Simulation summary

RbAg2VS4 in Ama2
functional: HSE06
calculated smallest direct band-gap energy E$_{g}$,dir: 2.00 eV
calculated band gap including spin-orbit coupling: 1.89 eV

AcNiF$_{6}$ in C2/m, #12
functional: r2SCAN+U
calculated smallest direct band-gap energy E$_{g}$,dir: 1.01 eV
calculated band gap including spin-orbit coupling: 0.85 eV

RbAgB2Cl8 in R-3
functional: HSE06
calculated smallest direct band-gap energy E$_{g}$,dir: 5.92 eV
calculated band gap including spin-orbit coupling: 5.73 eV

Na2Mg3H8 in C2/m
functional: r2SCAN
calculated smallest direct band-gap energy E$_{g}$,dir: 4.56 eV

HoTaO4 in C2/c
functional: HSE06
remark: 4f levels left out
calculated smallest direct band-gap energy E$_{g}$,dir: 5.91 eV
calculated band gap including spin-orbit coupling: 5.71 eV
calculated E$_{g}$^dir (with SOC): 5.87 eV

SrNbF$_{6}$ in R$\bar{3}$m, #166
functional: r2SCAN
calculated smallest direct band-gap energy E$_{g}$,dir: 0.84 eV

Na$_{3}$U$_{3}$SnS$_{8}$ in R$\bar{3}$m, #166
functional: HSE06
calculated smallest direct band-gap energy E$_{g}$,dir: 0.81 eV

Sr$_{4}$HgF$_{10}$ in I4/m, #87
functional: HSE06
calculated smallest direct band-gap energy E$_{g}$,dir: 5.81 eV
calculated band gap including spin-orbit coupling: 5.52 eV
calculated E$_{g}$^dir (with SOC): 5.61 eV

KYbP3O9 in P-6c2
functional: HSE06
calculated smallest direct band-gap energy E$_{g}$,dir: 1.94 eV
calculated band gap including spin-orbit coupling: 1.30 eV
calculated E$_{g}$^dir (with SOC): 1.30 eV

magnesium oxide in Pm$\bar{3}$m, #221
functional: HSE06
calculated smallest direct band-gap energy E$_{g}$,dir: 5.29 eV
calculated band gap including spin-orbit coupling: 4.19 eV
observed: MgO (Fm-3m): band gap = 8.0 eV (probably optical gap); MgO (rock-salt, Fm-3m): band gap = 7.8 eV (approximate)

PtICl$_{3}$ in C2/m, #12
functional: HSE06
calculated smallest direct band-gap energy E$_{g}$,dir: 1.37 eV
calculated band gap including spin-orbit coupling: 1.36 eV
calculated E$_{g}$^dir (with SOC): 1.42 eV

Bi3ScTi3O12 in Pc
functional: HSE06
calculated smallest direct band-gap energy E$_{g}$,dir: 3.88 eV
calculated band gap including spin-orbit coupling: 3.51 eV
calculated E$_{g}$^dir (with SOC): 3.59 eV